Calculated properties

surface step Si3H8* + I* ⟶ SiH3SiH2SiH2* + HI* on TaSi2(10-12) terminated by Si by harmonic transition-state theory on r2SCAN+rVV10//rev-vdW-DF2 (remark: the same calculation in rev-vdW-DF2 missed its lab check on barriers; the surface itself rearranges; only an estimate, as no saddle converged) → lg(k_f/s⁻¹) at 200 °C, site-normalised, unit coverages 3.0, lg(k_f/s⁻¹) at 300 °C, site-normalised, unit coverages 4.6, lg(k_f/s⁻¹) at 400 °C, site-normalised, unit coverages 5.7
non-crystalline InGaZnO4, Ga atom (bonded to 4 O; 3.49 Å from the defect) at an O vacancy (charge 0; the missing O was bonded to 1 In and 3 Zn; nearest metals In at 1.6 Å, Zn at 1.8 Å, Zn at 2.2 Å, Zn at 2.6 Å and In at 3.2 Å) by HSE06 on r2SCAN geometries (remark: such values missed their lab check; a learned potential made the glass) → ⁷¹Ga C_Q 20.1 MHz
organosilicate glass (SiCOH) with one methyl group to three Si (modelled as Si30C10O55H30), one H2O molecule by r2SCAN+rVV10 (remark: not checked against measurements; the glass is a bond-switching model) → dissolution energy at the most favourable site (referenced to the free gas, negative for binding, 5-cell median) -0.51 eV, median solution energy over 5 cells with zero-point correction (most favourable site in each, relative to the free gas, negative if bound) -0.43 eV
gaseous Cu(CO)3, name: tricarbonylcopper by B2GP-PLYP-D3(BJ)//ωB97X-D3(BJ) (remark: not checked against measurements) → vertical IE 6.12 eV, adiabatic ionization energy (AIE) 6.11 eV, vertical electron affinity 0.86 eV, adiabatic electron affinity (AEA) 1.08 eV, VDE of the anion 1.08 eV